* Sb2SeS2, sheet: LDA electron effective mass 0.18 m0
* SrRhZnIn [R3m, no. 160]: PBEsol density of states within about 0.4 eV of the Fermi energy 0.555 states/eV per atom
* Bi₂O₂Te [I4/mmm, no. 139]: optB88-vdW calculated E_LUMO − E_HOMO 0.000 eV
* Y₄Ga₃Au [Cm, no. 8]: r²SCAN density of states within about 0.4 eV of the Fermi energy 0.790 states/eV per atom, shear modulus (VRH average) 36.82 GPa, Hill-averaged Young's modulus 94.87 GPa, highest phonon frequency at q = 0 for the cell used in the calculation 199.9 1/cm, isotropic Poisson ratio (VRH) 0.288, aggregate compressional wave velocity VP 4.334 km/s
* BaMg₄Pd [Pmma, no. 51], neutral V_Ba, 24-atom supercell: r²SCAN density of states within about 0.4 eV of the Fermi energy 0.547 states/eV per atom
* TiMoC [R3m, no. 160], neutral V_Ti (site 1 of 2), 24-atom supercell: TPSS density of states within about 0.4 eV of the Fermi energy 0.719 states/eV per atom
* TaMoSi₂C₄ [P3m1, no. 156], (112̄0) face, 7.8 Å thick: PBEsol surface energy σ 2.27 J/m²
* scheelite SrWO₄ [I4₁/a, no. 88], (101) face, 4.9 Å thick: HISS calculated energy band gap 7.17 eV
* BaIrPdIn2 [P4/nmm], neutral In-on-Ir antisite, 30-atom cell: r2SCAN+rVV10 density of states within about 0.4 eV of the Fermi energy 0.535 states/eV per atom
* MnNiSn [F4̄3m, no. 216], (110) face, 10.2 Å thick: LDA density of states within about 0.2 eV of the Fermi energy 0.548 states/eV per atom, largest local magnetic moment (spin contribution) 4.256 μ_B
* YTaN₂O [Pmc2₁, no. 26]: PBEsol (remark: without LO-TO splitting) highest Γ-point phonon frequency 877 1/cm
* PdZn₅ [Amm2, no. 38]: r²SCAN atomic volume 14.1 Å^3/atom
* Mg₈PdAu₂ [Immm, no. 71]: HSE06 (remark: doubtful: it includes the strain energy of another functional's geometry) E_form -0.43 eV/atom
* Zr₄V₈W₄C₅N₃ [Fmm2, no. 42]: MACE-MPA-0 (machine-learned potential) polycrystalline transverse sound velocity 3.292 km/s, Debye temperature (elastic) 472.4 K
* La₄PSeS₂ [I4̄m2, no. 119]: PBEsol bulk modulus 84 GPa
* GaAlSe3 [C2/m], sheet, 2 layers: HSEsol calculated energy band gap 2.35 eV